Simulation summary

compound; symmetry; case; functional; remark; result
amorphous In-Ga-Zn oxide (In:Ga:Zn = 5:1:3); -; "O atom (bonded to 1 In and 3 Zn; 2.54 Å from the defect) at interstitial H (charge -1; as H on metal; nearest metals Zn at 1.7 Å, In at 1.7 Å, Zn at 2.5 Å, In at 3.1 Å and In at 3.3 Å)"; DFT (r2SCAN); "such values missed their lab check; a learned potential made the glass; usually not the lowest form at this charge"; "¹⁷O quadrupolar coupling constant C_Q 2.59 MHz; η_Q 0.71"
bare TiN(100) surface; -; O atom (bonded to C and Al, and to Ti of the surface) of intact adsorbed AlMe2(OiPr), surface concentration Γ = 0.86 nm⁻²; r2SCAN+rVV10; -; "r(O-C) 1.42 Å; r(O-Al) 1.79 Å; O–Ti bond length to the surface 2.10 Å; perpendicular height above the outermost heavy atom of the adsorbate-free substrate 2.0 Å"
dissociation of aqueous [Fe(H3SiO4)(H2O)5]²⁺ into [Fe(H3SiO4)(OH)(H2O)4]⁺ and H⁺; -; ligand, in any protonation state: silicate; PBE0-D3(BJ)/SMD//B3LYP-D4 with 12 explicit outer waters; "the same calculation in ωB97M-V/SMD missed its lab check; the method's mean absolute error on like measurements is 2.2 log units"; acid dissociation constant (pKa) at 25 °C 3.6
α-molybdenum ditelluride; -; tellurium-site arsenic; r2SCAN+rVV10; -; "d_NN(As–Mo) at q = 0 2.52 Å; off-centre displacement of the As atom at charge 0 0.13 Å"
CH4 bound to the Si-terminated (210) face of TiSi (unit cell with b < c < a); -; -; rev-vdW-DF2; -; longest intra-adsorbate C-H bond length 1.11 Å
a-In–Ga–Zn–O with cation ratio In:Ga:Zn = 2:1:2; -; "In atom (bonded to 5 O; 2.60 Å from the defect) at interstitial H (charge +1; as a hydroxyl; nearest metals In at 2.6 Å, Zn at 2.7 Å, In at 2.7 Å, In at 2.7 Å and In at 2.8 Å)"; DFT (r2SCAN); "not checked against measurements; a learned potential made the glass; without the cell's charged background, about 0.2 eV higher per unit of positive charge; with the core hole its sign may differ"; "In 1s BE shift (initial state only) vs. mean In BE of the defect-free film 0.34 eV; initial-state contribution to the In 1s binding energy shift, referenced to the same atom with no defect present 0.09 eV"
amorphous Si3N4 with 4.3 NH2 and 4.3 NH per nm²; -; "reaction [C2H3O2]* + Ru(C6H6)(chd) → [C2H3O2]Ru(C6H6)* + chd (Ru(C6H6)(chd) = (benzene)(1,3-cyclohexadiene)ruthenium) at a full inhibitor layer of acetic acid (bound by AcOH + NH2* → C2H3O2* + NH3; 4.3 per nm²), less one molecule per cell,, 1.16 nm² cell, gas at 10 Pa"; transition-state theory on r2SCAN+rVV10; "not checked against measurements; from a constrained structure, not a true saddle; its edge-sharing tetrahedra may be unusually reactive; one patch of a glass that a learned potential made; the slab has a lower form; the true top may be higher; with estimated vibrations"; "log10(r_net / s⁻¹) per site at 150 °C, competing reactions neglected -26.7; log10(r_net / s⁻¹) per site at 250 °C, competing reactions neglected -21.7; log10(r_net / s⁻¹) per site at 350 °C, competing reactions neglected -18.3"
amorphous Ta2O5 film surface with an areal OH density of 4.7/nm²; -; "reaction O-H* + MoO2Cl2 → O-MoO2Cl* + HCl at a full inhibitor layer of butanethiol (bound by BuSH + OH* → C4H9S* + H2O; 3.1 per nm²), 1.27 nm² periodic slab, gas held at 10 Pa"; transition-state theory on optB88-vdW//r2SCAN+rVV10; "not checked against measurements; one patch of a glass that a learned potential made; the slab has a lower form; with estimated vibrations"; "log10(r_net / s⁻¹) per site at 250 °C, competing reactions neglected -1.3; log10(r_net / s⁻¹) per site at 400 °C, competing reactions neglected -1.4; log10(r_net / s⁻¹) per site at 550 °C, competing reactions neglected -1.5"
interstitial N at the (111) twin boundary in MnP-type NiSi; -; one solute atom per 1.14 nm²; RPBE; not checked against measurements; segregation energy at the most stable site, relative to an interstitial site in bulk NiSi (negative = favourable) -0.95 eV
BBB dissociation into B2 and B on NiSi2(111); -; -; non-spin-polarized r2SCAN+rVV10//rev-vdW-DF2; "the same calculation in rev-vdW-DF2 missed its lab check; these minima needn't be the lowest"; "forward E_b with the local minimum just ahead of the TS on the path as initial state 0.771 eV; E_TS − E(local minimum just after the TS) 0.446 eV"
gaseous WO2Br2⁺; -; doublet, cation of: dibromodioxotungsten; ωB97X-D3(BJ); -; "maximum Hirshfeld spin population ρ_s(O) 0.84; Hirshfeld spin population per Br atom 0.00"
GeAsSe; Pnna; N on Se's site, with the pure elements as reservoirs; hybrid DFT (HSE06); not checked against measurements; "ΔH_f (E_F = E_VBM + E_g/2) 2.37 eV; q minimizing the formation energy E_f(q) at E_F = E_g/2 above the VBM -1 e; ΔE_f(q = +1) with the Fermi energy at the VBM 2.14 eV; ΔE_f(q = 0) with the Fermi energy at the VBM 2.71 eV; ΔE_f(q = -1) with the Fermi energy at the VBM 3.52 eV"
a-In–Ga–Zn–O with cation ratio In:Ga:Zn = 4:2:3; -; "Zn atom (bonded to 5 O; 3.75 Å from the defect) at interstitial H (charge -1; as H on metal; nearest metals In at 1.8 Å, Zn at 2.3 Å, In at 2.8 Å, Zn at 3.0 Å and Zn at 3.1 Å)"; LAK on r2SCAN geometries; "such values missed their lab check; a learned potential made the glass; usually not the lowest form at this charge"; ⁶⁷Zn quadrupolar coupling constant C_Q -10.0 MHz
diamond cubic Si; Fd-3m; W on Si's site, net spin 2 μB at charge 0 and 1 μB at charge -1; DFT (r2SCAN); "one charge would lose its carrier to a band; such energies were too low in their lab check"; vertical PL energy, valence band hole captured by the defect at q = -1 0.77 eV
isolated neutral Ar–Cd diatomic system; -; lowest-energy state found, separate α and β spatial orbitals; scalar-relativistic PBE0; unlike r2SCAN's; net number of unpaired electrons at 0.4 Å 2
the aqueous equilibrium [TaO(OH)3(H2O)2] + C5H2F6O2 ⇌ [Ta(C5HF6O2)(OH)4] + 2 H2O; -; ligand, in any protonation state: hexafluoroacetylacetonate; PBE0-D3(BJ)/SMD//B3LYP-D4 with 12 explicit outer waters; not checked against measurements, and ωB97M-V/SMD's mean absolute error on binding constants is 1.8 log units; decimal logarithm of the equilibrium constant K at 25 °C 9.3
excess oxygen atom in a-Ru72B28; -; in one cell, at the highest saddle of the easiest endless path, with nearby atoms Ru 1.94, Ru 1.95, Ru 2.00, Ru 2.46 Å away, without zero-point energy; RPBE on rescaled r2SCAN geometries; "not checked against measurements; for H in metallic glasses such barriers are mostly above the measured ones; a learned potential made the glass"; "permeation activation energy (per atom, referenced to gas-phase triplet O2) 1.34 eV; activation energy of the diffusion coefficient 1.39 eV"
clean (0001) surface of ruthenium; -; "surface Ru atom (bonded to 9 Ru, and to Cl of the adsorbate; level with the adsorbate-free surface's top heavy atom; one of 4 alike) beside reacted SiMe2Cl2 (split into C2H6ClSi (on Ru) and Cl (on Ru)), surface concentration Γ = 0.99 nm⁻²"; PBEsol ΔSCF on r2SCAN+rVV10 geometries; "its lab check passed, but had no case like this; other products may be lower"; "Fermi-referenced Ru 3d5/2 XPS binding energy calibrated to a single measured peak 279.76 eV; Ru 3d5/2 chemical shift referenced to the substrate's own Ru 3d5/2 line -0.24 eV"
corundum (aluminum oxide); -; oxygen-site bromine; DD-RSH-CAM; "a further charge may be stable; a lower state may be missing; this method missed its lab check"; minimum stable charge state -1 e
wurtzite AlN; P63mc; vanadium (V, which isn't a vacancy) on Al's site; hybrid DFT (HSE06); this method missed its lab check on levels; "zero-phonon line energy E_ZPL for capture of an electron by the defect with charge +1 3.28 eV; Franck-Condon shift d_FC for capture of an electron by a center of charge +1 0.85 eV; mean phonon energy E_ph for capture of an electron by the +1 charge state 96 meV; lower bound on the Huang–Rhys factor S for electron capture in charge state +1 8.8; configuration-coordinate crossing-point barrier for electron capture by the +1 charge state 1.75 eV; peak emission energy E_em for electron capture at charge +1 (if radiative) 2.43 eV"
dissociative attachment process e + SnF3Cl → Cl + SnF3⁻ in the gas phase; -; -; r2SCAN-D4//ωB97X-D3(BJ); not checked against measurements; E_th (thermochemical, 0 K) -0.49 eV
F on O's site in amorphous In-Zn oxide (In:Zn = 2:1); -; mean over sites, Fermi level at the conduction band minimum, against ½F2 and ½O2; hybrid DFT (HSE06); "a learned potential made the glass; not checked against measurements; some sites trap no further electrons"; E^f (q = +1) -1.59 eV
amorphous InGaO_x (In/Ga = 1/5); -; In atom (bonded to 6 O at 2.05 to 2.36 Å), quenched structure 1, no defects; DFT (r2SCAN); "such values missed their lab check, which had only other elements; a learned potential made the glass"; "¹¹⁵In C_Q 286 MHz; η_Q 0.60"
removal of SiH3 from gaseous Ga(SiH3)2 to leave Ga(SiH3); -; -; ωB97M-V//ωB97X-D3(BJ); not checked against measurements; 0 K bond dissociation energy 1.43 eV
gas-phase dissociation n-C3F7I → C2F5 + CF2I; -; parent molecule: heptafluoro-1-iodopropane; B2GP-PLYP-D3(BJ)//ωB97X-D3(BJ); not checked against measurements; 0 K bond dissociation energy 3.58 eV
gas-phase reaction MoOF4 + Si(NH2)4 → Mo(NHSi(NH2)3)(OH)F4; -; "second reactant: a molecular model of an amino group; surface modeled: silicon nitride"; transition-state theory with Eckart tunneling on ωB97M-V//ωB97X-D3(BJ); "not checked against measurements; another of the model's groups binds in the highest saddle, which may lie too low; part of the path wasn't followed, so the barrier may be higher"; "log10 of the high-pressure-limit rate constant (cm³ molecule⁻¹ s⁻¹) at 100 °C -28.8; log10 of the high-pressure-limit rate constant (cm³ molecule⁻¹ s⁻¹) at 200 °C -26.1; log10 of the high-pressure-limit rate constant (cm³ molecule⁻¹ s⁻¹) at 300 °C -24.4; log10 of the high-pressure-limit rate constant (cm³ molecule⁻¹ s⁻¹) at 400 °C -23.1"
CH4 adsorbed on Ni(111); -; -; rev-vdW-DF2; this method missed its lab check on binding energies; "harmonic ΔG_ads at 200 °C, 10 Pa 0.67 eV; harmonic ΔG_ads at 300 °C, 10 Pa 0.82 eV; harmonic ΔG_ads at 400 °C, 10 Pa 0.97 eV"
a-In–Ga–Zn–O with cation ratio In:Ga:Zn = 2:3:1; -; "O atom (bonded to 1 In, 1 Ga and 2 Zn; 3.20 Å from the defect) at an O vacancy holding one H (charge -1; as H on metal; the missing O was bonded to 1 In, 2 Ga and 1 Zn; nearest metals Zn at 1.5 Å, Ga at 1.8 Å, Ga at 2.1 Å, Zn at 2.6 Å and In at 3.6 Å)"; DFT (r2SCAN); "such values missed their lab check; a learned potential made the glass; metals trap two of the electrons, and in HSE06 such forms are almost never as stable as charge +1"; "¹⁷O quadrupolar coupling constant C_Q 4.57 MHz; η_Q 0.73"
gaseous B(vinyl)Cl; -; name: chloro(vinyl)boron; ωB97M-V//ωB97X-D3(BJ); "not checked against measurements; a ground state's spin is unsure"; electron affinity (adiabatic) 0.81 eV
the reaction WBr* + H* → W* + HBr* on Si-terminated tetragonal WSi2(112); -; -; optB88-vdW//rev-vdW-DF2; "the same calculation in rev-vdW-DF2 missed its lab check; no saddle was found on the path; the top lies below the separated reactants or products"; barrier along the proposed path, relative to the separately adsorbed reactants 2.88 eV
nickel monoaluminide (NiAl); Pm-3m, #221; (210) face, outer planes as cut: Ni/Al/Ni/Al at depths of 0.0/0.6/1.3/1.9 Å; r2SCAN+rVV10//rev-vdW-DF2; not checked against measurements; surface energy γ (at mid-range chemical potentials) 2.7 J/m^2
Sc-doped wurtzite GaN (50% of cations replaced), dopants in full columns along [0001]; -; relaxed lattice, Ga24Sc24N48 simulation cell; hybrid DFT (HSE06); not checked against measurements; "static relative permittivity ε_r normal to c at constant strain 10.72; c-axis static dielectric constant, strain-clamped 13.81"